When Sr3RhIn3Ge2 (space group P-62m) is calculated with r2SCAN (remark: metallic, and in good metals electrons carry most of the heat), the bulk-to-shear modulus ratio is 1.79, the longitudinal wave velocity is 3.93 km/s, the transverse acoustic velocity is 2.22 km/s, the mean sound speed is 2.47 km/s, the θ_Debye is 251 K and the lower limit of lattice thermal conductivity is 0.54 W/(m·K). When SrCu2(SeO3)2Cl2 (space group P21) is calculated with r2SCAN, the effective density of states in the valence band at 300 K is 6.1e+20 cm^-3, the E(VB) − E(VB−1) in the spin channel of the valence-band maximum is 0.00 eV and the E_VBM − E_VBM(opposite spin) is 0.04 eV. When Au5PdMg4 (space group C2/m) is calculated with r2SCAN, the volume-specific absorption cross-section σ_abs/V of a small sphere in H₂O (400–700 nm) is 19 μm²/μm³ and the volume-specific absorption cross-section σ_abs/V of a small sphere in H₂O (700–1350 nm) is 2.3 μm²/μm³. We ran r2SCAN on Cu2Sc (space group I4/mmm) (remark: metallic, and in good metals electrons carry most of the heat) and found that its carrier thermal conductivity at 300 K according to the Wiedemann–Franz law is 58 W/(m·K), its bulk-to-shear modulus ratio is 2.44, its longitudinal wave velocity is 5.21 km/s, its transverse acoustic velocity is 2.68 km/s, its mean sound speed is 3.00 km/s, its θ_Debye is 364 K and its lower limit of lattice thermal conductivity is 0.97 W/(m·K). We ran r2SCAN+rVV10 on C13H22O5 (space group P-1) and found that its per-atom electron population of the occupied C(2p) states is 2.8, its occupied C 2p band centre relative to the VBM is -4.64 eV, its per-atom electron population of the occupied H(1s) states is 0.7, its occupied H 1s band centre relative to the VBM is -4.70 eV, its per-atom electron population of the occupied O(2p) states is 4.5 and its occupied O 2p band centre relative to the VBM is -3.49 eV. When Ga7Pd5Ca (space group Imm2) is calculated with r2SCAN, the Bader volume averaged over Ca sites is 13.4 Å3, the Bader volume averaged over Pd sites is 18.5 Å3 and the Bader volume averaged over Ga sites is 15.4 Å3. When TaPtB (space group Cmcm) is calculated with r2SCAN, the cell volume per atom is 12.6 A^3/atom. When BiBa5SbO2 (space group P4/mmm) is calculated with r2SCAN+rVV10, the ∂Eg/∂p is -20.4 meV/GPa, the calculated hydrostatic deformation potential of the gap (dE_g/dlnV) is 0.84 eV, the calculated logarithmic volume derivative of the minimum direct bandgap is 0.84 eV and the bulk modulus −V(∂P/∂V) is 41.1 GPa. We ran r2SCAN+rVV10 on CrSc2Cs3Se6 (space group C2/m) and found that its Bader volume averaged over Cs sites is 33.9 Å3, its Bader volume averaged over Sc sites is 11.0 Å3, its Bader volume averaged over Cr sites is 11.4 Å3 and its Bader volume averaged over Se sites is 33.1 Å3. We ran r2SCAN on Ba3In7Sn4 (space group C2/m) and found that its plasma energy is 2.89 eV, its r.m.s. Fermi speed is 5.02 ×10⁵ m/s, its interconnect figure of merit ρλ is 32.5 ×10⁻¹⁶ Ω m², its lowest Drude plasma frequency is 2.74 eV, its maximum Drude plasma frequency is 3.13 eV and its product of bulk resistivity and mean free path (ρ0λ) along the optimal axis is 28.3 ×10⁻¹⁶ Ω m². We ran r2SCAN on Ga3Pt4HfSr2 (space group P-4m2) and found that its real part of the dielectric function at 633 nm is -7.2 and its imaginary permittivity ε″ at 633 nm is 13. We ran r2SCAN on Mg7Sr6 (space group R-3m) and found that its Im ε_inter at ħω = 0.5 eV is 99, its Im ε_inter at ħω = 0.75 eV is 40, its Im ε_inter at ħω = 1 eV is 25, its Im ε_inter at ħω = 1.25 eV is 17, its Im ε_inter at ħω = 1.5 eV is 12 and its Im ε_inter at ħω = 2 eV is 5.5. When LiAg2IBr2 (space group Cmc21) is calculated with r2SCAN+rVV10, the electric field gradient (EFG) Vzz at iodine nuclei is -13.0 ×10²¹ V/m², the asymmetry parameter of the electric field gradient at I is 0.21, the absolute value of the nuclear quadrupole coupling constant of iodine is 216 MHz, the max. NQR freq. (I) is 64.1 MHz, the electric field gradient (EFG) Vzz at bromine nuclei is -7.78 ×10²¹ V/m² and the asymmetry parameter of the electric field gradient at Br is 0.46. We ran r2SCAN+rVV10 on NaCs2As7 (space group P21/c) and found that its calculated direct gap Eg^dir is 1.78 eV. When Sc3MgO (space group Cm) is calculated with r2SCAN, the net magnetization is 0.19 μB/atom. When FrPtAtO6 (space group P312) is calculated with HSE06, the calculated band gap Eg is 2.06 eV. We ran r2SCAN+rVV10 on ScSrNaCl6 (space group P-31c) and found that its electric field gradient (EFG) Vzz at chlorine nuclei is 5.25 ×10²¹ V/m², its asymmetry parameter of the electric field gradient at Cl is 0.98, its absolute value of the nuclear quadrupole coupling constant of chlorine is 10.4 MHz and its max. NQR freq. (Cl) is 5.95 MHz. When Ga3IrCa3Ge2 (space group P-62m) is calculated with r2SCAN, the cell volume per atom is 20.0 A^3/atom. We ran r2SCAN on CuNi3Ca2Ge4 (space group P-4m2) and found that its L* value is 79, its CIE 1976 a* coordinate is 2, its b* value is 15 and its CIELAB chroma C* is 15. We ran r2SCAN on V5Ga (space group Cmmm) and found that its Bader partial charge averaged over V sites is 0.19 e and its Bader partial charge averaged over Ga sites is -0.97 e. When Zn12Ir5Sr2 (space group R-3m) is calculated with r2SCAN, the Bader partial charge averaged over Sr sites is 1.34 e, the Bader partial charge averaged over Ir sites is -0.82 e and the Bader partial charge averaged over Zn sites is 0.12 e. We ran r2SCAN+rVV10 on Rb3H2I3 (space group P-1) and found that its Bader partial charge averaged over Rb sites is 0.83 e, its Bader partial charge averaged over H sites is -0.02 e and its Bader partial charge averaged over I sites is -0.81 e. When PuCaO4 (space group R-3m) is calculated with r2SCAN+U, the ΔEf is -2.95 eV/atom. When HfCuGe2 (space group P4/nmm) is calculated with r2SCAN (remark: metallic, and in good metals electrons carry most of the heat), the carrier thermal conductivity at 300 K according to the Wiedemann–Franz law is 34 W/(m·K), the bulk-to-shear modulus ratio is 1.70, the longitudinal wave velocity is 4.85 km/s, the transverse acoustic velocity is 2.78 km/s, the mean sound speed is 3.09 km/s, the θ_Debye is 364 K and the lower limit of lattice thermal conductivity is 0.91 W/(m·K). We ran HSE06 on Tl2HgCs2Te2 (space group C2/m) and found that its calculated direct gap Eg^dir is 1.46 eV, its calculated Eg^SOC is 0.89 eV and its calculated min. direct gap (incl. SOC) is 1.31 eV. We ran r2SCAN on CsK2Ho(PO4)2 (space group P-3m1) and found that its electric field gradient (EFG) Vzz at cesium nuclei is -0.22 ×10²¹ V/m², its asymmetry parameter of the electric field gradient at Cs is 0.00, its absolute value of the nuclear quadrupole coupling constant of cesium is 0.018 MHz, its max. NQR freq. (Cs) is 0.004 MHz, its electric field gradient (EFG) Vzz at potassium nuclei is -0.098 ×10²¹ V/m² and its asymmetry parameter of the electric field gradient at K is 0.00. When CuThAsO (space group P4/nmm) is calculated with r2SCAN, the cell volume per atom is 16.6 A^3/atom. When W5ZnCu4O20 (space group P1) is calculated with r2SCAN+U, the energy above the convex hull is 2 meV per atom and the density ρ is 7.77 g/cm^3. We ran r2SCAN on InHo2 (space group P63/mmc) (remark: 4f levels left out) and found that its calculated band gap Eg is 0.00 eV. We ran r2SCAN+rVV10 on AuSe2Br (space group Cm) and found that its volume-specific absorption cross-section σ_abs/V of a small sphere in H₂O (400–700 nm) is 17 μm²/μm³ and its volume-specific absorption cross-section σ_abs/V of a small sphere in H₂O (700–1350 nm) is 2.8 μm²/μm³. We ran r2SCAN+rVV10 on La3ZnO (space group Imma) and found that its Im ε_inter at ħω = 0.5 eV is 61, its Im ε_inter at ħω = 0.75 eV is 43, its Im ε_inter at ħω = 1 eV is 37, its Im ε_inter at ħω = 1.25 eV is 31, its Im ε_inter at ħω = 1.5 eV is 27 and its Im ε_inter at ħω = 2 eV is 22. We ran r2SCAN on NdFe12B6 (space group R-3m) and found that its ΔEf is -0.17 eV/atom.